Tl$_4$Si$_5$O$_{12}$ (C2/c)
functional: r2SCAN shifted to the HSE06 gap
threshold energy for direct absorption of 1 per micrometer: 4.25 eV
calculated E$_{onset}$ − E$_g$: 0.12 eV
threshold energy for direct absorption of 10 per micrometer: 4.53 eV
direct absorption coefficient at 589 nm: 0.00 per μm
photovoltaic efficiency limit of a 0.5 μm film from direct optical transitions: 0.0 %

Eu(NH$_3$)$_2$Cl$_2$ (C2/m)
functional: r2SCAN+rVV10 shifted to the HSE06 gap
threshold energy for direct absorption of 1 per micrometer: 3.40 eV
calculated E$_{onset}$ − E$_g$: 0.57 eV
threshold energy for direct absorption of 10 per micrometer: 4.28 eV
direct absorption coefficient at 589 nm: 0.00 per μm
photovoltaic efficiency limit of a 0.5 μm film from direct optical transitions: 2.4 %

C$_{16}$H$_{26}$Cl$_2$N$_4$O$_4$Pt (P$\bar{1}$)
functional: r2SCAN+rVV10 shifted to the HSE06 gap
threshold energy for direct absorption of 1 per micrometer: 3.11 eV
calculated E$_{onset}$ − E$_g$: 0.29 eV
threshold energy for direct absorption of 10 per micrometer: 3.18 eV
direct absorption coefficient at 589 nm: 0.00 per μm
photovoltaic efficiency limit of a 0.5 μm film from direct optical transitions: 3.7 %

LiAlSi$_2$O$_6$·H$_2$O (P1)
functional: r2SCAN shifted to the HSE06 gap
threshold energy for direct absorption of 1 per micrometer: 7.91 eV
calculated E$_{onset}$ − E$_g$: 1.08 eV
threshold energy for direct absorption of 10 per micrometer: 8.65 eV
direct absorption coefficient at 589 nm: 0.00 per μm
photovoltaic efficiency limit of a 0.5 μm film from direct optical transitions: 0.0 %

In$_2$MoO$_4$(TeO$_3$)$_2$ (P2$_1$/c)
functional: r2SCAN+rVV10 shifted to the HSE06 gap
threshold energy for direct absorption of 1 per micrometer: 3.99 eV
calculated E$_{onset}$ − E$_g$: 0.07 eV
threshold energy for direct absorption of 10 per micrometer: 4.12 eV
direct absorption coefficient at 589 nm: 0.00 per μm
photovoltaic efficiency limit of a 0.5 μm film from direct optical transitions: 0.0 %

Sr$_2$CmNbO$_6$ (P2$_1$/c)
functional: r2SCAN shifted to the HSE06 gap
threshold energy for direct absorption of 1 per micrometer: 4.19 eV
calculated E$_{onset}$ − E$_g$: 0.14 eV
threshold energy for direct absorption of 10 per micrometer: 4.31 eV
direct absorption coefficient at 589 nm: 0.00 per μm
photovoltaic efficiency limit of a 0.5 μm film from direct optical transitions: 0.0 %

CaZrTeO$_6$ (P$\bar{3}$1c)
functional: r2SCAN shifted to the HSE06 gap
threshold energy for direct absorption of 1 per micrometer: 5.32 eV
calculated E$_{onset}$ − E$_g$: 0.34 eV
threshold energy for direct absorption of 10 per micrometer: 5.83 eV
direct absorption coefficient at 589 nm: 0.00 per μm
photovoltaic efficiency limit of a 0.5 μm film from direct optical transitions: 0.0 %

LiZnI3 (P-1)
functional: r2SCAN+rVV10 shifted to the HSE06 gap
threshold energy for direct absorption of 1 per micrometer: 4.45 eV
calculated E$_{onset}$ − E$_g$: 0.32 eV
threshold energy for direct absorption of 10 per micrometer: 4.86 eV
direct absorption coefficient at 589 nm: 0.00 per μm
photovoltaic efficiency limit of a 0.5 μm film from direct optical transitions: 0.0 %

CaSnCl6 (C2/m)
functional: r2SCAN+rVV10 shifted to the HSE06 gap
threshold energy for direct absorption of 1 per micrometer: 4.01 eV
calculated E$_{onset}$ − E$_g$: 0.20 eV
threshold energy for direct absorption of 10 per micrometer: 5.04 eV
direct absorption coefficient at 589 nm: 0.00 per μm
photovoltaic efficiency limit of a 0.5 μm film from direct optical transitions: 0.0 %

C2H8Br2Si2 (Pbca)
functional: r2SCAN+rVV10 shifted to the HSE06 gap
threshold energy for direct absorption of 1 per micrometer: 6.09 eV
calculated E$_{onset}$ − E$_g$: 0.12 eV
threshold energy for direct absorption of 10 per micrometer: 6.88 eV
direct absorption coefficient at 589 nm: 0.00 per μm
photovoltaic efficiency limit of a 0.5 μm film from direct optical transitions: 0.0 %

NaLiPd$_2$F$_6$ (R3)
functional: r2SCAN shifted to the HSE06 gap
threshold energy for direct absorption of 1 per micrometer: 3.88 eV
calculated E$_{onset}$ − E$_g$: 0.09 eV
threshold energy for direct absorption of 10 per micrometer: 3.91 eV
direct absorption coefficient at 589 nm: 0.00 per μm
photovoltaic efficiency limit of a 0.5 μm film from direct optical transitions: 0.1 %

C$_{10}$H$_{10}$O$_5$Pb (P$\bar{1}$)
functional: r2SCAN+rVV10 shifted to the HSE06 gap
threshold energy for direct absorption of 1 per micrometer: 4.81 eV
calculated E$_{onset}$ − E$_g$: 0.14 eV
threshold energy for direct absorption of 10 per micrometer: 5.28 eV
direct absorption coefficient at 589 nm: 0.00 per μm
photovoltaic efficiency limit of a 0.5 μm film from direct optical transitions: 0.0 %

Sr$_{10}$(AsO$_4$)$_6$S (P$\bar{3}$)
functional: r2SCAN shifted to the HSE06 gap
threshold energy for direct absorption of 1 per micrometer: 4.70 eV
calculated E$_{onset}$ − E$_g$: 0.52 eV
threshold energy for direct absorption of 10 per micrometer: 6.03 eV
direct absorption coefficient at 589 nm: 0.00 per μm
photovoltaic efficiency limit of a 0.5 μm film from direct optical transitions: 0.0 %

CmBr$_2$Cl (Pm)
functional: r2SCAN+rVV10 shifted to the HSE06 gap
threshold energy for direct absorption of 1 per micrometer: 4.71 eV
calculated E$_{onset}$ − E$_g$: 0.07 eV
threshold energy for direct absorption of 10 per micrometer: 4.80 eV
direct absorption coefficient at 589 nm: 0.00 per μm
photovoltaic efficiency limit of a 0.5 μm film from direct optical transitions: 0.0 %

Ba$_3$(PO$_4$)$_2$ (P2$_1$/c)
functional: r2SCAN shifted to the HSE06 gap
threshold energy for direct absorption of 1 per micrometer: 6.80 eV
calculated E$_{onset}$ − E$_g$: 0.97 eV
threshold energy for direct absorption of 10 per micrometer: 7.37 eV
direct absorption coefficient at 589 nm: 0.00 per μm
photovoltaic efficiency limit of a 0.5 μm film from direct optical transitions: 0.0 %

Rb$_2$K$_4$Zn$_2$O$_5$ (C2/m)
functional: r2SCAN shifted to the HSE06 gap
threshold energy for direct absorption of 1 per micrometer: 3.03 eV
calculated E$_{onset}$ − E$_g$: 0.07 eV
threshold energy for direct absorption of 10 per micrometer: 4.16 eV
direct absorption coefficient at 589 nm: 0.00 per μm
photovoltaic efficiency limit of a 0.5 μm film from direct optical transitions: 4.1 %